Computed values

ordered YbSe$_{0.75}$S$_{0.25}$ in #221 | r2SCAN+rVV10 | reciprocal of the direction-averaged inverse hole effective mass: 0.365 m₀